1. amorphous In-Ga oxide (In:Ga = 1:5), O atom (neighbours Ga at 1.85 Å (which has 4 O), Ga at 1.85 Å (4 O), In at 2.13 Å (4 O); 2.86 Å from the defect) at an O vacancy (charge +1; the missing O was bonded to 1 In and 2 Ga; nearest metals Ga at 1.8 Å, In at 2.0 Å, Ga at 2.5 Å, Ga at 3.4 Å and Ga at 3.5 Å): DFT (r2SCAN) (remark: not checked against measurements; a learned potential made the glass) isotropic ¹⁷O hyperfine constant a_iso -84.0 MHz, ¹⁷O hyperfine principal value (smallest in magnitude) -73.0 MHz, ¹⁷O hyperfine coupling A_yy (intermediate-magnitude principal value) -74.0 MHz, principal ¹⁷O hyperfine coupling constant of largest magnitude -106 MHz
2. amorphous WO3 with 4.1 × 10¹⁴ OH/cm² (model of W native oxide), reaction O-[C3H9Si]* + HfCl4 → O-HfCl3* + [C3H9Si]Cl at a full inhibitor layer of (dimethylamino)trimethylsilane (bound by SiMe3(NMe2) + H* → SiC3H9* + C2H7N; 2.7 per nm²), supercell area of 1.46 nm²: HSE06-D3(BJ)//r²SCAN+rVV10 (remark: not checked against measurements; from a constrained structure, not a true saddle; one patch of a glass that a learned potential made) E_TS − E(separated reactants) 1.67 eV, activation energy E_a referenced to the adsorbed state 2.22 eV
3. gas-phase reaction [WCl5]2 → 2 WCl5: a collision-limit estimate on r²SCAN-D4//PBE0-D3(BJ) (remark: not checked against measurements; a ground state's spin is unsure; spin-orbit coupling is treated only roughly; at the collision or kT/h limit) upper bound on log10(k∞/s⁻¹) at 300 °C 13.1, upper bound on log10(k∞/s⁻¹) at 400 °C 13.1
4. SiI3N(CH3)2/Mo3Si(110) (Si-terminated): detailed balance with unit sticking on r²SCAN+rVV10//rev-vdW-DF2 (remark: the same calculation in rev-vdW-DF2 missed its lab check on binding energies; an adsorbate has partly split) log10 of the desorption rate constant in s⁻¹ at 200 °C 5.1, log10 of the desorption rate constant in s⁻¹ at 300 °C 7.5, log10 of the desorption rate constant in s⁻¹ at 400 °C 9.2
5. underdense amorphous InGaZnO4 of density 5.53 g/cm³, O atom (bonded to 2 Ga and 1 Zn at 1.87 to 1.99 Å), no defects, quench #4: HSE06 on r²SCAN geometries (remark: such values missed their lab check; a learned potential made the glass) C_Q(¹⁷O) 3.87 MHz
6. Al(CH3CH(CH2)CH3)2(acac) on Al/Sc-terminated Al3Sc(111), acac: acetylacetonate: rev-vdW-DF2 (remark: this method missed its lab check on binding energies) free energy of adsorption with harmonic vibrational contributions at 200 °C and 10 Pa -0.02 eV, free energy of adsorption with harmonic vibrational contributions at 300 °C and 10 Pa 0.32 eV, free energy of adsorption with harmonic vibrational contributions at 400 °C and 10 Pa 0.66 eV
7. SZn (space group F-43m, cubic), (111) lamella of four hexagonal-stacked layers, both interfaces combined: PBEsol on r²SCAN geometries (remark: not checked against measurements) fault energy per unit area 26.4 mJ/m²
8. polar orthorhombic (Pca21) HfO2 with Ce on 6.25% of the cation sites, (111) epitaxial film, biaxial strain of 0%, alloy modelled by one Hf30Ce2O64 SQS, spatially uniform switching where the spacer layers turn polar and the polar layers turn into spacers: DFT (r2SCAN) (remark: the same calculation in r2SCAN+rVV10 missed its lab check; another path to the same state is lower; real films switch at far lower fields) intrinsic coercive field from max. dE/dP along the path, forward switching 13.1 MV/cm, intrinsic E_c from the steepest slope of the path (backward) 13.1 MV/cm
9. In/Sb co-substituted rutile TiO2 (1 In and 1 Sb per 8 f.u., each replacing one Ti), energetically most favorable arrangement found, stress-free monoclinic cell (Cm), referred to ideal rutile axes with a ≤ b: DFT-LDA (remark: not checked against measurements; undoped rutile TiO2 comes out much too soft; includes local shifts around the defects) mean polar off-centring of titanium along the a axis 0.032 Å, average Ti polar off-centering along b 0.032 Å, average polar displacement of Ti along c 0.055 Å
10. Ti solute at the fcc Cu Σ3 (111)[1-10] STGB (coherent twin), sitting substitutionally on Cu positions, solute excess counted as 6.02 solute atoms per nm²: r²SCAN + Landauer transport (remark: this method missed its lab check on pure metals' clean boundaries; the solute hardly binds there; the solute's site lies off the boundary plane; may not be converged) change in specific resistance relative to the clean grain boundary 0.801 fΩ m², area-normalized resistance 0.826 fΩ m², mean reflection coefficient for electrons 48.0 %, areal Landauer conductance 0.5808 ×10¹⁵ S/m²
11. monoclinic HfO2 (space group P21/c, monoclinic), nitrogen-silicon pair (N_O–Si_Hf), q = 0, S = 1/2, 4-fold coordinated O site with a mean Hf–O distance of 2.20 Å, approximate C1 symmetry: r²SCAN on HSE06 geometries (remark: this charge is never the stable one) spin population summed over all Hf atoms 0.01 electrons, spin population summed over all N atoms 0.75 electrons, spin population summed over all O atoms 0.24 electrons, spin population summed over all Si atoms -0.01 electrons
12. gas-phase reaction SiH2Cl2 + H2O → SiHCl2(OH) + H2: PBE0-D3(BJ) absolute value of the TS imaginary frequency 1313 1/cm, breaking O-H bond length in the transition state 1.125 Å, breaking Si-H bond length in the transition state 1.700 Å, transition-state H-H bond length (bond being formed) 1.149 Å, forming Si-O bond length in the transition state 1.808 Å
13. elementary step Al(C2H5)2* + RuCl2(CO)3* → Al(C2H5)2Cl* + RuCl(CO)3* on Al-terminated RuAl(100): rev-vdW-DF2 (remark: this method puts whole depositions too far uphill) reaction energy E_rxn, non-interacting separate adsorbates -1.32 eV
14. a single Mn adatom on bare AlN(10-10): r²SCAN+rVV10 (remark: this method missed its lab check on barriers) adatom migration barrier for hopping in the most favorable direction 0.349 eV, activation energy for surface diffusion by hopping, second-lowest-barrier direction 1.360 eV
15. Li2Sb (space group P-62c, hexagonal), r2SCAN-optimized geometry: LAK + Boltzmann transport with a constant mean free path (remark: the same calculation in r2SCAN missed its lab check; a component's sign depends on the scattering that is assumed; may not be converged; so anisotropic that a polycrystal's value can lie far from the mean) low-field ordinary Hall constant at 295 K for a field applied along the a direction (positive if hole-like) 31.6 ×10⁻¹⁰ m³/C, low-field ordinary R_H (295 K, H ∥ c) -30.5 ×10⁻¹⁰ m³/C, ordinary Hall coefficient R_0 in the weak-field limit at 295 K, averaged over directions (negative for electron-like carriers) 10.9 ×10⁻¹⁰ m³/C
16. InLaPt4 (space group F-43m, cubic), r2SCAN-optimized geometry: LAK G/A (ballistic) across (001) 0.355 ×10¹⁵ S/m², G/A (ballistic) across (110) 0.366 ×10¹⁵ S/m², G/A (ballistic) across (111) 0.361 ×10¹⁵ S/m²